## monoclinic NbO2I [P21/m]
derived from a calculation of effective masses (r2SCAN on HSE06+D3's structure, without spin-orbit coupling) results
mean electron mass within the layers in r2SCAN: 0.58 mₑ

## trigonal Zr2Cd5S4Cl10 [P-3m1]
derived from a calculation of effective masses (r2SCAN on HSE06+D3's structure, without spin-orbit coupling) results
mean electron mass within the layers in r2SCAN: 0.64 mₑ

## GaSeCl [Pnnm]
derived from a calculation of effective masses (r2SCAN on HSE06+D3's structure, without spin-orbit coupling) results
mean electron mass within the layers in r2SCAN: 0.27 mₑ

## I-WCu2S4 [I-42m]
derived from a calculation of effective masses (r2SCAN on HSE06+D3's structure, without spin-orbit coupling) results
mean electron mass within the layers in r2SCAN: 0.84 mₑ

## trigonal Ca5Ge5H2Br14 [P3m1]
r²SCAN results
mean electron mass within the layers in r2SCAN: 0.23 mₑ

## TaNbO4Cl2 [Pm]
derived from a calculation of effective masses (r2SCAN on HSE06+D3's structure, without spin-orbit coupling) results
mean electron mass within the layers in r2SCAN: 0.49 mₑ